DFT results

| Formula | Symmetry | System | Theory | Density of states within about 0.2 eV of the Fermi energy [states/eV per atom] | Average of the two in-plane principal stresses (tension taken as positive) [GPa] |
|---|---|---|---|---|---|
| Pb3Si5 | Pmm2, No. 25 | -2% biaxial strain in the (001) plane | GGA-PBE | 0.305 | -1.244 |